{"formula": "Mn3Ga4", "sg": "R-3m", "case": "(0001) surface, 13.0 Å film", "xc": "HISS", "density of states N(E) averaged over approximately EF ± 0.2 eV [states/eV per atom]": 0.269, "spin polarisation in the vicinity of the Fermi level [%]": -5.54, "largest on-site spin moment [μ_B]": 4.058}
{"formula": "Bi3InSb2Te9", "sg": "Cm, #8", "case": "free-standing 2D crystal, 1-layer", "xc": "LDA", "hole effective mass (harmonic mean over directions) [m0]": 0.493}
{"formula": "InMoO4F", "sg": "C2/m, #12", "case": "vanadium-on-molybdenum substitution, 1 out of 4", "xc": "r2SCAN", "net μ_spin per cell [μ_B]": 1, "largest on-site spin moment [μ_B]": 0.483}
{"formula": "FeGa3", "sg": "P4_2/mnm, #136", "xc": "DSH", "computed widest gap in the density of states around EF [eV]": 0.652, "computed highest occupied to lowest unoccupied eigenvalue gap [eV]": 0.652}
{"formula": "MgCd3Zn2S6", "case": "(10-10)-oriented slab, ~12 Å thick ({11-20} of the parent hexagonal lattice), outermost S replaced by Te", "xc": "r2SCAN", "electron affinity χ [eV]": 3.56}
{"formula": "Cu2SiS2Se", "sg": "Imm2, #44", "case": "(010)-oriented surface, 5.5-Å-thick slab", "xc": "HSE06", "valence band maximum below the vacuum level [eV]": 5.46}
{"formula": "Zr3MoV2Si3", "sg": "Amm2, #38", "xc": "r2SCAN", "volume [A^3/atom]": 16.7}
{"formula": "LiNbO3-type ZnSnO3", "case": "point defect Pd_Zn, 1 out of 8", "xc": "DD-r2SCANH", "computed widest gap in the density of states around EF [eV]": 3.110, "computed highest occupied to lowest unoccupied eigenvalue gap [eV]": 3.110, "net μ_spin per cell [μ_B]": 2, "largest on-site spin moment [μ_B]": 1.437, "measured": "undoped ZnSnO3 (R3c): band gap 3.4 eV"}
{"formula": "Ru2GeSi", "sg": "Fm-3m, #225", "case": "(110)-oriented surface, 8.4-Å-thick slab", "xc": "WC", "remark": "doubtful: it includes the strain energy of another functional's geometry", "surface formation energy [J m-2]": 1.65}
{"formula": "FePd3", "sg": "I4/mmm", "xc": "MEAM (force field)", "softest optical mode frequency at q = 0 (negative if unstable) [1/cm]": 127.4}
{"formula": "Mo2VSe2Te4", "sg": "P3m1, #156", "case": "point defect As_Se (site 1 of 2), 1 out of 8", "xc": "r2SCAN+rVV10", "net μ_spin per cell [μ_B]": 5, "largest on-site spin moment [μ_B]": 1.431}
{"formula": "CeCu2Si2", "sg": "I4/mmm, #139", "case": "(100)-oriented surface, 4.0-Å-thick slab", "xc": "r2SCAN", "remark": "doubtful", "density of states N(E) averaged over approximately EF ± 0.2 eV [states/eV per atom]": 1.954}
{"formula": "MgGa", "sg": "Cmcm", "case": "(110) surface, 11.0 Å film", "xc": "optB86b-vdW", "remark": "doubtful: it includes the strain energy of another functional's geometry", "surface formation energy [J m-2]": 0.86}
{"formula": "Cd2Zn3S2Te3", "sg": "R3m, #160", "case": "(11-20)-oriented surface, 6.3-Å-thick slab", "xc": "vdW-DF-cx", "remark": "doubtful: it includes the strain energy of another functional's geometry", "surface formation energy [J m-2]": 0.43}
{"formula": "InAl3P3As", "sg": "Cm, #8", "case": "(010)-oriented surface, 4.0-Å-thick slab", "xc": "PBEsol", "surface formation energy [J m-2]": 0.71}
{"formula": "RaSrS2", "sg": "R-3m", "xc": "MVS", "computed widest gap in the density of states around EF [eV]": 2.984, "computed highest occupied to lowest unoccupied eigenvalue gap [eV]": 2.984}